[r2SCAN] monoclinic Mn2Pd8Pt (space group C2/m): mean Bader basin volume (Mn) = 10.9 Å³, mean Bader basin volume (Pd) = 15.6 Å³, mean Bader basin volume (Pt) = 17.2 Å³
[r2SCAN+rVV10] triclinic C12H20AuF6N4Sb (space group P-1): mean Bader basin volume (N) = 10.2 Å³, mean Bader basin volume (H) = 6.0 Å³, mean Bader basin volume (Au) = 29.7 Å³, mean Bader basin volume (Sb) = 8.1 Å³, mean Bader basin volume (C) = 9.7 Å³, mean Bader basin volume (F) = 16.0 Å³
[r2SCAN] Sc4NiAl (space group F-43m): mean Bader basin volume (Sc) = 14.7 Å³, mean Bader basin volume (Ni) = 29.9 Å³, mean Bader basin volume (Al) = 30.0 Å³
[r2SCAN] Nd3MnGaS7 (space group P63): mean Bader basin volume (Nd) = 18.9 Å³, mean Bader basin volume (Mn) = 10.9 Å³, mean Bader basin volume (Ga) = 11.6 Å³, mean Bader basin volume (S) = 26.8 Å³
[r2SCAN+rVV10] triclinic C13H13AgN4O4S (space group P-1): mean Bader basin volume (Ag) = 21.1 Å³, mean Bader basin volume (C) = 9.8 Å³, mean Bader basin volume (O) = 16.0 Å³, mean Bader basin volume (N) = 11.5 Å³, mean Bader basin volume (H) = 5.4 Å³, mean Bader basin volume (S) = 21.7 Å³
[r2SCAN] tetragonal Pt5SiAs (space group P4/mmm): mean Bader basin volume (Pt) = 17.7 Å³, mean Bader basin volume (Si) = 6.8 Å³, mean Bader basin volume (As) = 14.2 Å³
[r2SCAN+U+rVV10] monoclinic Ni2CoCl6 (space group C2/m): mean Bader basin volume (Ni) = 10.0 Å³, mean Bader basin volume (Co) = 10.3 Å³, mean Bader basin volume (Cl) = 25.3 Å³
[r2SCAN] HfZr2Sn (space group P4/mmm): mean Bader basin volume (Hf) = 20.5 Å³, mean Bader basin volume (Zr) = 19.0 Å³, mean Bader basin volume (Sn) = 29.7 Å³